DFT results

FeCoB8 in P2/m, (111) surface / DFT (r2SCAN) / surface energy σ 2.14 J/m²
AlCuN₄Si₂ in I4̄, (101) face / r2SCAN+rVV10 (remark: may be polar) / surface energy σ 2.79 J/m²
Mg₄O₁₆TeW₃ in P2, (211̄) face / DFT (r2SCAN) / surface energy σ 0.94 J/m²
LuNi3B2 in Cmmm, (112) surface, no spin / DFT (r2SCAN) / surface energy σ 2.15 J/m²
Er2NiRhAs2 in P-6m2, (10-12) surface, no spin / r2SCAN+rVV10 (remark: perhaps lowered by a distortion) / surface energy σ 1.65 J/m²
MoO₆W in P1̄, (001) face / DFT (r2SCAN) / surface energy σ 0.36 J/m²
CoZn3Ga in R-3m, (11-20) surface, no spin / DFT (r2SCAN) (remark: may be polar) / surface energy σ 1.35 J/m²
Os4ZnGa6Si in P2, (001) surface / DFT (r2SCAN) (remark: may be polar) / surface energy σ 1.93 J/m²
BaCeO₃ in Pnma, (121) face / DFT (r2SCAN) / surface energy σ 0.89 J/m²
As₅Ga₄In in P2₁, (101) face / r2SCAN+rVV10 / surface energy σ 0.74 J/m²
BaBAsO5 in P3121, (10-10) surface / DFT (r2SCAN) / surface energy σ 0.52 J/m²
PtS₄Sn in P3̄m1, (011̄3) face / r2SCAN+rVV10 / surface energy σ 0.71 J/m²